DFT results

| compound | space group | method | remark | volume [Å³/atom] |
|---|---|---|---|---|
| monoclinic GaAlIn3BP6 | Cm | PET-MAD-S 1.6+D3(BJ) (machine-learned potential) | - | 20.9 |
| Au$_8$CuIn$_2$ | Immm | PET-MAD-S 1.6 (machine-learned potential) | - | 18.6 |
| Zn3Ru2OsF18 | P3 | SOGGA | doubtful: the cell isn't fully relaxed | 12.8 |
| BaIr$_4$Si$_4$ | I4/m | SevenNet-l3i5 (machine-learned potential) | - | 17.8 |
| Fe$_2$PtNi$_9$ | Cmmm | SevenNet-l3i5 (machine-learned potential) | - | 11.3 |
| SrScSb | P4/nmm | PBEsol | - | 29.1 |
| Sr2PdGa10 | I4/mmm | PBEsol | - | 19.6 |
| Fe$_2$Co$_4$InGa | P4/mmm | r²SCAN | - | 12.3 |